DFT results

Within r2SCAN+U, orthorhombic GeWO4 [Cmmm] is found to have a density ρ of 8.51 g/cm^3 and an energy above the lowest-energy combination of other phases of 15 meV atom⁻¹.

Within r2SCAN+rVV10, orthorhombic CsRb2VTe4 [P212121] is found to have a density ρ of 4.34 g/cm^3, an energy above the lowest-energy combination of other phases of 12 meV atom⁻¹ and a cohesion energy of 3.12 eV per atom.